PBE predicts that tetragonal Sr2HfRuO6 (I4/m, tetragonal) (+2.25% shear deformation between [110] and [001]) has a maximum spin magnetic moment on a single atom of 1.401 μB.

HSE06@PBE predicts that cubic ZnWO4 (zinc tungstate) (F-43m, cubic) has a theoretical minimum direct band gap of 6.690 eV.

LDA predicts that rhombohedral Sc2GaAlO6 (R3, rhombohedral) has an average volume per atom of 10 Å3/atom.

PBE gives rock-salt MgSe (Fm-3m) a hole effective mass mh* harmonically averaged over directions of 0.352 m_e.